Q: What does PBE+D3 give for zinc tin nitride (ZnSnN2) (#160) (remark: doubtful: it includes the strain energy of another functional's geometry)?
A: The formation energy is 0.12 eV/atom.

Task: estimate the HSE06@PBE result for AlBN2 (#115) (+1% isotropic strain within the (100) plane).
Answer: calculated minimum vertical band gap 4.385 eV

Task: estimate the DFT (PBEsol) result for Ga2AlSb3 (gallium aluminum antimonide) (#119).
Answer: calculated minimum vertical band gap 0.370 eV

Task: estimate the HSE06@PBE result for silver bifluoride (AgHF2) (#166) (keeping the NaHF2 lattice).
Answer: calculated E_gap 3.38 eV

Q: What does r²SCAN+D3(BJ) give for ordered Ge0.2Si0.8C (#119) (+2.4% axial strain in the [110] direction)?
A: The cell volume per atom is 10.7 Å^3/atom.

Q: What does DFT (PBE) give for L12 AuAg3?
A: The cell volume per atom is 17.8 Å^3/atom.

Q: What does r2SCAN meta-GGA give for Ga7AlSb3As5 (#8) (remark: doubtful: it includes the strain energy of another functional's geometry)?
A: The formation energy is -0.36 eV/atom.

Q: What does DFT (PBE) give for a sheet of TaWSe4?
A: The WF is 5.30 eV.

Q: What does PET-OMAD-S (machine-learned potential) give for LaCd4 (I4/mmm)?
A: The C11 is 48.70 GPa, the C12 is 67.12 GPa, the C13 is 49.03 GPa, the C33 is 88.65 GPa and the C44 is 27.18 GPa.

Q: What does PET-OMat-S (machine-learned potential) give for TlAlPAs (#25) (remark: without LO-TO splitting)?
A: The highest-frequency Γ mode without LO–TO splitting is 385 cm-1.

Q: What does TPSS give for HfNbCN (#160) (+1.5% axial strain in the [1-100] direction)?
A: The calculated E_gap is 0.00 eV.

Task: estimate the DFT (PBEsol) result for KEuHfNbO6 (#129).
Answer: cell volume per atom 13.2 Å^3/atom

Task: estimate the SevenNet-0 (machine-learned potential) result for NbSe2F (Amm2).
Answer: formation energy -1.18 eV/atom

Q: What does PET-OMat-S (machine-learned potential) give for NbVSi2 (niobium vanadium silicide) (#47)?
A: The cell volume per atom is 14.6 Å^3/atom.

Task: estimate the PBE+D3(BJ) result for ordered AlSe0.625S0.375 (#6) (+0.8% isotropic strain within the (001) plane).
Answer: longest center-to-vertex distance in the Al coordination polyhedron 2.567 angstrom and perpendicular strain ε⊥ along the (001) normal -0.415 %

Q: What does DFT (PBEsol) give for Ba2ZrSnO6 (barium zirconium tin oxide) (#123) (+3% axial strain in the [001] direction)?
A: The static dielectric constant is 42.9.